DFT results

compound; symmetry; case; method; remark; result; measured
Mg2AuCd intermetallic; Fm-3m; (110)-oriented surface, 9.4 Å slab; PBE+D3(BJ); -; density of states N(E) averaged over approximately EF ± 0.2 eV 0.310 states/eV per atom; -
antimony telluride (Sb2Te3); R-3m; isolated sheet, thickness of 2 layers; HSE06; -; calculated band-gap energy 0.63 eV; bulk Sb2Te3 (tetradymite, R-3m): band gap 0.3 eV (298 K)
Y2PdNiBi2 intermetallic; R3m; Au on the Ni site, 1 in every 4 substituted; PBEsol; -; ΔE_sub 0.08 eV; -
C2SiZr; P63mc; -; PBE; -; atomic volume 13.5 Å³/atom; -
MnFeCo2 intermetallic; P4mm; -; PBEsol; doubtful; magnetic moment 0.63 μB/atom; -
Ge2HfSi4Ta2; -; slab model of the (001) surface, ≈13-Å-thick layer with the outermost Si substituted by Ga, indices in the ordered crystal's lattice basis; LDA; -; electron work function 4.35 eV; -
Bi3Sb3SeTe8; P1; -; HSE06; -; "calculated maximum gap around the Fermi energy 0.394 eV; calculated energy separation between the highest filled and lowest empty states 0.394 eV"; -
scandium aluminum nitride Sc2AlN3; Immm; -; PET-OMat-S (machine-learned potential); -; ΔHf -1.64 eV/atom; -